Computed values

When a neutral W vacancy defect (Vac(W)) (next to 2 Ti and 6 W) in monoclinic Ti₃W₅ in C2/m, monoclinic (24-atom cell) is calculated with r²SCAN, the density of states within about 0.4 eV of the Fermi level is 0.970 states/eV per atom.
We ran mTASK on Nb2W2Se7Te in P1 and found that its density of states within about 0.4 eV of the Fermi level is 0.389 states/eV per atom.
When Co substituting for Ir (4-fold site) in Hf3Ir5B2 in P4/mbm (1 in 20) is calculated with TM, the density of states within about 0.4 eV of the Fermi level is 0.321 states/eV per atom.
When trigonal Zr₃Fe₂Cu₂P₄ in P3̄m1, trigonal is calculated with vdW-DF-cx, the density of states within about 0.4 eV of the Fermi level is 0.494 states/eV per atom.
When a S atom occupying a Cl lattice site (S(Cl)) (site 1 of 3) in orthorhombic Ru₂Cl₅Br in Amm2, orthorhombic (1 in 20) is calculated with rev-vdW-DF2, the density of states within about 0.4 eV of the Fermi level is 0.715 states/eV per atom.
When Ti6Pt7Al16 in Fm-3m is calculated with mBEEF, the density of states within about 0.4 eV of the Fermi level is 0.297 states/eV per atom.
We ran SCAN+rVV10 on a neutral La vacancy defect (Vac(La)) (14-fold site) in monoclinic Mg₃La₄ in P2/m, monoclinic (28-atom cell) and found that its density of states within about 0.4 eV of the Fermi level is 1.188 states/eV per atom.
We ran TASK on NbMo2CrC2 in P3m1 (remark: doubtful: the average over energy may be far from the value at the Fermi level itself, and can even change the other way) and found that its density of states within about 0.4 eV of the Fermi level is 0.529 states/eV per atom.
We ran GGA-PBEsol on neutral P on the Pd site (P(Pd)) (11-fold site) in tetragonal ScPd₇P₂ in I4/mmm, tetragonal (30-atom cell) and found that its density of states within about 0.4 eV of the Fermi level is 0.421 states/eV per atom.
We ran r²SCAN on a nanosheet of SnTiNb₂S₈ and found that its density of states within about 0.4 eV of the Fermi level is 0.367 states/eV per atom.
When TiTaRu2 in Cmmm is calculated with AM05, the density of states within about 0.4 eV of the Fermi level is 1.048 states/eV per atom.
We ran HSE on a neutral N vacancy defect (Vac(N)) (next to 3 Nb and 3 Zr) in trigonal ZrTiNb₂N₄ in P3m1, trigonal (32-atom cell) and found that its density of states within about 0.4 eV of the Fermi level is 0.264 states/eV per atom.
When a Sn atom occupying a Si lattice site (Sn(Si)) in tetragonal Co₂CuSi₂ in P4/mbm, tetragonal (1 in 12) is calculated with HSE12, the density of states within about 0.4 eV of the Fermi level is 0.192 states/eV per atom.
We ran r²SCAN on a Cd atom occupying a Cu lattice site (Cd(Cu)) in L12 PtCu₃ (1 in 24) and found that its density of states within about 0.4 eV of the Fermi level is 0.396 states/eV per atom.
We ran HSE on La substituting for Sr (8-fold site) in Sr5In3 in Fmmm (1 in 20) and found that its density of states within about 0.4 eV of the Fermi level is 0.804 states/eV per atom.
When a neutral Se vacancy defect (Vac(Se)) (next to 3 Cd and 3 Mg) in monoclinic MgCd₂Sn₂Se₅ in Cm, monoclinic (30-atom cell) is calculated with r2SCAN+SOC, the density of states within about 0.4 eV of the Fermi level is 0.041 states/eV per atom.
When neutral C in an interstitial position (Cᵢ) in tetragonal Ca₂ZnGa₇ in P4̄m2, tetragonal (30-atom cell) is calculated with HISS, the density of states within about 0.4 eV of the Fermi level is 0.187 states/eV per atom.
We ran GGA-PBEsol on a Hf atom occupying a Nb lattice site (Hf(Nb)) (8-fold site) in triclinic TaNb₆Ru₇ in P1̄, triclinic (1 in 12) and found that its density of states within about 0.4 eV of the Fermi level is 0.518 states/eV per atom.
When MoIr2Co in Ama2 is calculated with MGGAC, the density of states within about 0.4 eV of the Fermi level is 0.821 states/eV per atom.
When a Sn atom occupying a Ga lattice site (Sn(Ga)) in D03 Fe₃Ga (25% Sn) is calculated with rev-vdW-DF2+SOC, the density of states within about 0.4 eV of the Fermi level is 0.995 states/eV per atom, the net spin moment of the cell is 24.83 μB, the largest spin moment on one atom is 2.482 μB and the largest orbital moment on one atom, in size is 0.085 μB.
When tetragonal Pt₂Cu₃ in P4₂/m, tetragonal is calculated with r²SCAN, the density of states within about 0.4 eV of the Fermi level is 0.596 states/eV per atom.
When SnGeSi5C3 in Cm is calculated with r²SCAN, the density of states within about 0.4 eV of the Fermi level is 0.068 states/eV per atom.
We ran HSE on As substituting for Al (site 3 of 3) in WAl5 in P6322 (10% As) and found that its density of states within about 0.4 eV of the Fermi level is 0.244 states/eV per atom.
When hexagonal CaCu₂Zn₉ in P6/mmm, hexagonal is calculated with DFT-LDA, the density of states within about 0.4 eV of the Fermi level is 0.258 states/eV per atom.